Calculated properties

compound; space group; observed; functional; remark; net moment [μB/atom]
TiSi; Cmcm; -; r2SCAN; -; 0.0
LiAlW₂N₄; P3̄m1, #164; -; r2SCAN; -; 0.0
Nb2MoO6; P21/m; -; r2SCAN; -; 0.0
CaO; -; -; r2SCAN; -; 0.0
CoSn₂Si₂; P1, #1; -; r2SCAN; -; 0.0
CsFe(O₂)₂; I4₁/a, #88; -; r2SCAN+U; -; 0.0
As₂O₃; P321, #150; -; HSE06+D3; -; 0.0
NiFe₂O₄; Pma2, #28; NiFe2O4 (spinel, Fd-3m): saturation moment per atom = 0.3341 μB (10 K, magnetic hysteresis loops); r2SCAN+U; -; 0.0
GdCu3O3; P2/c; -; r2SCAN; -; 0.0
Ba₂CuTaTe₅; P1̄, #2; -; r2SCAN; -; 0.0
Ni₁₁Ir; P4/nmm, #129; -; r2SCAN; the magnetic order is undecided; 0.7
ZrSb₂; Pnma, #62; -; r2SCAN+rVV10; -; 0.0
CuSi₂O₅; C2/m, #12; -; r2SCAN+U+rVV10; the magnetic order is undecided; 0.1
CrIrSi2; Pna21; -; r2SCAN; the magnetic order is undecided; 0.0
NiO(OH); Cm, #8; -; r2SCAN+rVV10; the magnetic order is undecided; 0.2
BaNi₂HfO₆; Cm, #8; -; r2SCAN+U; -; 0.0
Co₃ZrO₅; P2₁/m, #11; -; r2SCAN+U; -; 0.0
NiVF4; P21/c; -; r2SCAN+U; -; 0.0
LaOsSi; P4/nmm, #129; -; r2SCAN+rVV10; -; 0.0
Li₂Sc₃P₃S; P4/mmm, #123; -; r2SCAN; -; 0.0
MgB₄O₇; Cmcm, #63; -; r2SCAN+rVV10; -; 0.0
Sr₂PbTiO₆; P2₁/c, #14; -; r2SCAN; -; 0.0
MnSiO₃; P2₁/c, #14; -; r2SCAN+U; -; 0.0
MgCN₂; I4̄2d, #122; -; r2SCAN+rVV10; -; 0.0